[r²SCAN+SOC] orthorhombic CrIrRh2 [No. 38]: orbital moments (spins along [1 0 −0.19], Ir) = 0.042 μB, orbital moments (spins along b, Ir) = 0.028 μB
[r²SCAN+SOC] La2MnZnN [P4/mmm]: orbital moments (spins along c, Mn) = -0.004 μB, orbital moments (spins along a, Mn) = 0.003 μB